DFT results

Task: estimate the r2SCAN molecular dynamics result for one impact of a neutral 8 eV He atom on clean (100) surface of tungsten (incidence ⊥ surface, two top-layer W atoms 1.65 and 1.80 Å off the incident axis, slab T = 0 K, depth from the top host atom (+ below, − above)) (remark: one trajectory, not a mean).
Answer: potential energy change at 0.7 fs 0.07 eV, potential energy change at 4 fs 0.26 eV, potential energy change at 7.4 fs 0.72 eV, potential energy change at 11 fs 1.75 eV, potential energy change at 15 fs 3.85 eV and potential energy change at 21.4 fs 7.35 eV

Q: What does r2SCAN molecular dynamics give for the recoil ejection of Cl from the surface of initially bare Si(100), with buckled dimers (p(2×2)), then modified (added HCl: 1.7 per nm²) (kick along the outward normal to the Cl atom, which has 1 Cl-Si bond to the surface and is outermost, 1.18 nm² cell at 0 K, one trajectory after a recoil of 5.04 eV)?
A: The potential energy change at 10.16 fs is 0.90 eV, the potential energy change at 22.47 fs is 2.07 eV, the potential energy change at 35.67 fs is 2.96 eV, the potential energy change at 55.47 fs is 3.76 eV and the potential energy change at 77.47 fs is 4.03 eV.